Calculated properties

1. tetragonal CaLaRh2 [P4/mmm]: PET-OMat-S (machine-learned potential) C44 15.23 GPa, Poisson's ratio (Voigt–Reuss–Hill average) 0.372, aggregate compressional wave velocity VP 3.654 km s⁻¹, shear sound speed (polycrystalline) 1.651 km s⁻¹, Debye temperature derived from elastic moduli 198.2 K
2. MgHg4Se5 [I-4]: MACE-MPA-0 (machine-learned potential) C44 20.90 GPa, Poisson's ratio (Voigt–Reuss–Hill average) 0.345, aggregate compressional wave velocity VP 2.914 km s⁻¹, shear sound speed (polycrystalline) 1.416 km s⁻¹, Debye temperature derived from elastic moduli 152.0 K
3. trigonal Au2Ga2LaSr [P-3m1]: MACE-MPA-0 (machine-learned potential) C44 25.05 GPa, Poisson's ratio (Voigt–Reuss–Hill average) 0.279, aggregate compressional wave velocity VP 3.128 km s⁻¹, shear sound speed (polycrystalline) 1.731 km s⁻¹, Debye temperature derived from elastic moduli 196.6 K
4. tetragonal Ni3Ru [I4/mmm]: PET-OMat-S (machine-learned potential) C44 135.4 GPa, Poisson's ratio (Voigt–Reuss–Hill average) 0.293, aggregate compressional wave velocity VP 5.686 km s⁻¹, shear sound speed (polycrystalline) 3.074 km s⁻¹, Debye temperature derived from elastic moduli 452.3 K
5. Ti2MoAu [Fm-3m]: DFT (LDA) C44 72.73 GPa, Poisson's ratio (Voigt–Reuss–Hill average) 0.350, aggregate compressional wave velocity VP 5.190 km s⁻¹, shear sound speed (polycrystalline) 2.490 km s⁻¹, Debye temperature derived from elastic moduli 336.3 K
6. Ga2BP3 [P3m1]: PET-OMat-S (machine-learned potential) C44 53.99 GPa, Poisson's ratio (Voigt–Reuss–Hill average) 0.240, Vickers hardness HV from an empirical formula 8.948 GPa, aggregate compressional wave velocity VP 6.741 km s⁻¹, shear sound speed (polycrystalline) 3.944 km s⁻¹, Debye temperature derived from elastic moduli 499.9 K
7. rhombohedral Pb3PtS7Te [R3m]: rev-vdW-DF2 C44 1.30 GPa, Poisson's ratio (Voigt–Reuss–Hill average) 0.418
8. rhombohedral Al2As5BGa2 [R3m]: PET-OMat-S (machine-learned potential) C44 38.25 GPa, Poisson's ratio (Voigt–Reuss–Hill average) 0.248, Vickers hardness HV from an empirical formula 6.393 GPa, aggregate compressional wave velocity VP 5.344 km s⁻¹, shear sound speed (polycrystalline) 3.094 km s⁻¹, Debye temperature derived from elastic moduli 366.4 K
9. tetragonal CMgNi2Ru [P4/mmm]: PET-OMat-S (machine-learned potential) C44 90.13 GPa, Poisson's ratio (Voigt–Reuss–Hill average) 0.277, aggregate compressional wave velocity VP 6.614 km s⁻¹, shear sound speed (polycrystalline) 3.676 km s⁻¹, Debye temperature derived from elastic moduli 535.8 K
10. Fe3Al2Ge [P-3m1]: PET-OMat-S (machine-learned potential) C44 77.62 GPa, Poisson's ratio (Voigt–Reuss–Hill average) 0.278, aggregate compressional wave velocity VP 6.517 km s⁻¹, shear sound speed (polycrystalline) 3.616 km s⁻¹, Debye temperature derived from elastic moduli 527.0 K
11. rhombohedral GaHRb [R-3m]: DFT-PBEsol C44 7.80 GPa, Poisson's ratio (Voigt–Reuss–Hill average) 0.222, aggregate compressional wave velocity VP 2.920 km s⁻¹, shear sound speed (polycrystalline) 1.746 km s⁻¹, Debye temperature derived from elastic moduli 201.6 K
12. tetragonal InNiZr2 [P4/mmm]: PET-OMat-S (machine-learned potential) C44 35.00 GPa, Poisson's ratio (Voigt–Reuss–Hill average) 0.386, aggregate compressional wave velocity VP 4.248 km s⁻¹, shear sound speed (polycrystalline) 1.833 km s⁻¹, Debye temperature derived from elastic moduli 230.0 K
13. CsBaSrO6I [R3]: DFT-PBEsol C44 17.19 GPa, highest zone-center phonon frequency of the computed cell 677.5 cm⁻¹, mixing energy relative to CsSr2O6I and CsBa2O6I in the R3 structure 2.409 meV atom⁻¹, Poisson's ratio (Voigt–Reuss–Hill average) 0.309, aggregate compressional wave velocity VP 3.884 km s⁻¹, shear sound speed (polycrystalline) 2.041 km s⁻¹
14. tetragonal Al4PdSi [P4/mmm]: PET-OMat-S (machine-learned potential) C44 41.43 GPa, Poisson's ratio (Voigt–Reuss–Hill average) 0.364, aggregate compressional wave velocity VP 5.782 km s⁻¹, shear sound speed (polycrystalline) 2.670 km s⁻¹, Debye temperature derived from elastic moduli 343.4 K
15. tetragonal InNiPt2 [P4/mmm]: PET-OMat-S (machine-learned potential) C44 73.47 GPa, Poisson's ratio (Voigt–Reuss–Hill average) 0.344, aggregate compressional wave velocity VP 4.142 km s⁻¹, shear sound speed (polycrystalline) 2.019 km s⁻¹, Debye temperature derived from elastic moduli 270.7 K
16. tetragonal AgAlTe2 [P42/m]: MACE-MPA-0 (machine-learned potential) C44 1.98 GPa, Poisson's ratio (Voigt–Reuss–Hill average) 0.296